Simulation summary

r²SCAN + Landauer transport gives the Ta impurity in a Σ3 [1-10](112) symmetric tilt boundary of FCC Rh (substituting for Rh, 2.83 solute atoms per nm²) (remark: this method missed its lab check on pure metals' clean boundaries; the solute hardly binds there; the solute's site lies off the boundary plane; may not be converged) an excess specific resistance relative to the clean boundary of 0.132 fΩ m², an area-normalized resistance of 0.500 fΩ m², an average probability of electron reflection of 53.6 % and a Landauer conductance per unit cross-sectional area of 1.073 ×10¹⁵ S/m².

ωB97M-V/C-PCM//B3LYP-D4 gives the aqueous cleavage of the Si-O bond of Si(OH)2-O in the ring Si(OH)2O(Si(OH)2O) (a cluster model of strained SiO2) by H3PO4 (3 further explicit waters, etchant at 1 mol/L, an alternative to the lowest path found, associative path) (remark: this method missed its lab check; a structure keeps a stray imaginary mode) a largest free energy barrier at 25 °C measured from the reactants or any preceding minimum of 24.1 kJ mol⁻¹.

HSE06 band edges on the r²SCAN+rVV10 line-up predicts that a shorted capacitor of polar (Pca21) Hf0.5Zr0.5O2 (111) between Rh(111) electrodes (6 cation planes thick, ordered alloy, fcc Rh strained to fit the film, abrupt single-domain model, polarization counted from cubic fluorite, with 1/2 N added for each outermost cation at its top interface, polarized away from the top interface) (remark: this method missed its lab check) has an electron Schottky barrier height with polarization pointing away from the interface of 3.09 eV, an n-type Schottky barrier with polarisation pointing towards the interface of 2.61 eV, a Φ_p (P pointing away from the interface) of 2.66 eV and a Schottky barrier for holes Φ_Bp (P toward the contact) of 3.14 eV.

LAK on r²SCAN geometries gives a Zn atom (bonded to 3 O; to 4 O without the defect; 2.42 Å from the defect) at an O vacancy (charge 0; the missing O was bonded to 3 In and 1 Zn; nearest metals In at 1.8 Å, In at 2.1 Å, Zn at 2.4 Å, In at 2.4 Å and Ga at 2.9 Å) in amorphous indium gallium zinc oxide with an atomic ratio of In:Ga:Zn = 3:1:1 (remark: such values missed their lab check; a learned potential made the glass) a C_Q(⁶⁷Zn) of 54.4 MHz.

PBEsol on HSE06 geometries gives an Ag dopant on a Ga site (Ag_Ga) in zinc-blende GaAs [F-43m] (charge -1, spin 1/2, about C1 symmetry, nucleus: As with 3 Ga at 2.40 to 2.44 Å and 1 Ag at 2.51 Å, 4.06 Å from the atom with the most spin) (remark: sensitive to the k-mesh) an arsenic-75 quadrupolar coupling constant C_Q of -64.2 MHz and a Voronoi atomic spin population ρ of 0.075 electrons.

transition-state theory with Eckart tunneling on ωB97M-V//ωB97X-D3(BJ) gives the gas-phase reaction RuOF4 + (CH3)2NNH2 → RuO(CH3N(CH3)NH)F3 + HF (remark: this method missed its lab check on rates; in ωB97M-V at 300 °C it's limited by collisions, so only an upper bound; overstated, as the saddle lies below the reactants) a log10(k_∞/cm³ molecule⁻¹ s⁻¹) at 100 °C of -9.5, a log10(k_∞/cm³ molecule⁻¹ s⁻¹) at 200 °C of -9.4, a log10(k_∞/cm³ molecule⁻¹ s⁻¹) at 300 °C of -9.5 and a log10(k_∞/cm³ molecule⁻¹ s⁻¹) at 400 °C of -9.7.

r2SCAN gives interstitial hydrogen in amorphous indium germanium oxide (In:Ge = 5:1) (charge +1, as a hydroxyl whose O is bonded to In at 2.18 Å, In at 2.25 Å, In at 2.32 Å, with the next O 1.93 Å from H) (remark: a learned potential made the glass; this method's wavenumbers just missed their lab check) a harmonic O–H stretch wavenumber of 3663 cm^-1, an O-H bond length of 0.970 Å and a Bader charge of the hydrogen atom of 0.61 e.

RPBE on r²SCAN geometries predicts that Cr diffusing by the vacancy mechanism in MoN [Pnma] (on Mo's site, paired with a vacancy of Mo, axes b < c < a, rich limits set by the pure elements or spontaneous vacancies, ignoring other compounds) (remark: the same calculation in r2SCAN missed its lab check; the perfect host can distort, which makes this less sure; diffusion in real samples may be far faster) has a Mo-rich activation energy for diffusion via equilibrium vacancies of 2.76 eV and a N-rich activation energy for diffusion via equilibrium vacancies of 2.32 eV.

ωB97M-V/SMD//B3LYP-D4 predicts that the first transition state in the aqueous oxidation of the Si-H bond of Si(OSiH3)(SiH3)2-H (a cluster model of silicon's native oxide) by H2O2 with F⁻ (3 further explicit waters, etchant at 1 mol/L, its parts already together, multistep oxidation; at this point: Si-O forms and 2 H transfers) has a Si-H Wiberg bond order (bond to the leaving group) of 0.90, a net atomic charge of the silicon centre from intrinsic atomic orbitals of 0.69 e, an IAO charge on the leaving H of -0.15 e and a Si-O Wiberg bond order (forming bond) of 0.26.

G0W0@ωB97X-D3(BJ)//ωB97X-D3(BJ) predicts that gaseous Ge(O)Me2 (name: dimethyloxogermanium) has a binding energy of occupied level 1, counted from the highest, with levels of like energy grouped of 9.4 eV, a binding energy of occupied level 2, counted from the highest, with levels of like energy grouped of 10.2 eV, a binding energy of occupied level 3, counted from the highest, with levels of like energy grouped of 11.3 eV, a binding energy of occupied level 4, counted from the highest, with levels of like energy grouped of 12.2 eV, a binding energy of occupied level 5, counted from the highest, with levels of like energy grouped of 15.0 eV and a binding energy of occupied level 6, counted from the highest, with levels of like energy grouped of 15.3 eV.

harmonic transition-state theory on optB88-vdW//rev-vdW-DF2 predicts that the reaction Ni(acac)2* → Ni(acac)* + acac* on Al/Ni-terminated NiAl(110) precovered with 21.9 Ni per nm² (1.64 nm² cell, acac: acetylacetonate) (remark: the same calculation in rev-vdW-DF2 missed its lab check on clean surfaces' barriers; the program warned about an electronic state; only an estimate, as no saddle converged; may be too fast, as any rise to the separated fragments isn't counted) has a log10(k_f/s⁻¹) at 200 °C of 5.8, a log10(k_f/s⁻¹) at 300 °C of 7.3 and a log10(k_f/s⁻¹) at 400 °C of 8.4.

LC-ωPBE-D3(BJ)/SMD//B3LYP-D4 gives Si-O scission of Si(CF3)(OH)2-OSiH3 by H2O in pure water, modelling a low-k film or a silane-derived monolayer (3 further explicit waters, in pure water, associative path) (remark: this method missed its lab check) a largest free energy barrier at 25 °C measured from the reactants or any preceding minimum of 45.5 kJ mol⁻¹ and a log10 of the pseudo-first-order Eyring rate constant per bond in s⁻¹ at 25 °C in pure water of 4.8.

optB88-vdW//rev-vdW-DF2 predicts that splitting of chemisorbed AlI4 into adsorbed AlI3 and an iodine adatom on Al-terminated Al3Ti(110) (remark: the same calculation in rev-vdW-DF2 missed its lab check; a pose with a barely broken bond is lower) has an E_TS − E_IS, with the adsorbed reactant as initial state of 0.53 eV.

HSE06 on r²SCAN+rVV10 geometries predicts that Pca2₁ Hf0.5Zr0.5O2 with 3.12% Ba on cation sites, compensated by vacancies on 1.56% of O sites (clamped to the polar phase's (001) plane at -3% biaxial strain, in its own lowest orientation, one quasi-random Zr16Hf15BaO63 cell) (remark: not checked against measurements) has a computed band gap (counting any defect levels) of 5.47 eV.

r²SCAN+rVV10 gives In-doped wurtzite Zn0.67Mg0.33O with In on 4.17% of cation sites and charge-compensating vacancies on 2.08% of cation sites (stress-free, one quasi-random Zn29Mg16In2O48 cell) a mean atomic charge of Zn from Bader analysis of 1.28 e, a mean atomic charge of Mg from Bader analysis of 1.74 e, a mean atomic charge of In from Bader analysis of 1.85 e and a mean atomic charge of O from Bader analysis of -1.43 e.

G0W0@ωB97X-D3(BJ)//ωB97X-D3(BJ) gives gaseous HfCl2(OtBu) (name: (tert-butoxo)dichlorohafnium) (remark: not checked against measurements) a binding energy of occupied level 7, counted from the highest, with levels of like energy grouped of 13.2 eV, a binding energy of occupied level 8, counted from the highest, with levels of like energy grouped of 13.6 eV, a binding energy of occupied level 9, counted from the highest, with levels of like energy grouped of 13.9 eV, a binding energy of occupied level 10, counted from the highest, with levels of like energy grouped of 14.5 eV, a binding energy of occupied level 11, counted from the highest, with levels of like energy grouped of 15.9 eV and a binding energy of occupied level 12, counted from the highest, with levels of like energy grouped of 16.5 eV.